Calculated properties

- wurtzite GaN (P6$_3$mc), $\mathrm{Li_{Ga}}$–$\mathrm{In_{Ga}}$ center, charge -2, Cs symmetry, local vibrational mode: the 8th highest of 9, in a phonon gap: r²SCAN (remark: its lab check passed, but had no case like this) isotope shift of the harmonic wavenumber (⁶Li in place of ⁷Li at the defect's Li) 8.2 cm-1
- zinc-blende GaP (F-43m), vacancy of P next to interstitial H, charge 0, C2v symmetry, local vibrational mode: the 3rd highest of 3, a bend or wag of H across its bonds to Ga and Ga: r²SCAN (remark: the cell may be too small; may depend on the cell's size and k-points) isotope shift of the harmonic wavenumber (D in place of the defect's H) -202.2 cm-1, harmonic H/D wavenumber ratio (D in place of the defect's H) 1.396
- CuAu-I ordered In$_{0.5}$Ga$_{0.5}$As, $\mathrm{V_{In}}$–$\mathrm{Si_{In}}$ center, In and Ga in alternate (001) planes (the real alloy is mostly random), charge -1, Cs symmetry, local vibrational mode: the 2nd highest of 3: r²SCAN (remark: a nearby empty level may soften the modes too much) isotope shift of the harmonic wavenumber (³⁰Si in place of ²⁸Si at the defect's Si) -9.5 cm-1
- diamond-cubic Ge (Fd-3m), $\mathrm{N_{Ge}}$–$\mathrm{C_{Ge}}$ center, at the measured lattice, charge 0, C3v symmetry, local vibrational mode: the 3rd highest of 3: r²SCAN (remark: the cell may be too small) isotope shift of the harmonic wavenumber (¹³C in place of ¹²C at the defect's C) -9.8 cm-1, isotope shift of the harmonic wavenumber (¹⁵N in place of ¹⁴N at the defect's N) -0.2 cm-1
- zincite (ZnO), $\mathrm{Sn_{Zn}}$–$\mathrm{Si_{Zn}}$ center, charge +2, Cs symmetry, local vibrational mode: the 4th highest of 6, mostly of atoms other than the defect's Si: r²SCAN (remark: its lab check passed, but had no case like this) isotope shift of the harmonic wavenumber (³⁰Si in place of ²⁸Si at the defect's Si) -2.3 cm-1
- alpha-quartz GeO$_2$ (P3$_1$21), $\mathrm{H_{i}}$–$\mathrm{Al_{Ge}}$ center, charge 0, C1 symmetry, local vibrational mode: the highest of 6, mainly a stretch of O-H: r²SCAN isotope shift of the harmonic wavenumber (D in place of the defect's H) -934.6 cm-1, harmonic H/D wavenumber ratio (D in place of the defect's H) 1.373, isotope shift of the harmonic wavenumber (¹⁸O in place of ¹⁶O at an O 0.98 Å from the defect's H) -11.4 cm-1
- cubic GaAs, $\mathrm{O_{As}}$–$\mathrm{Ga_{As}}$ center, charge +1, C1 symmetry, local vibrational mode: the highest of 2: r²SCAN (remark: the ground state's spin is unsure; a nearby empty level may soften the modes too much; the cell may be too small) isotope shift of the harmonic wavenumber (¹⁸O in place of ¹⁶O at the defect's O) -23.3 cm-1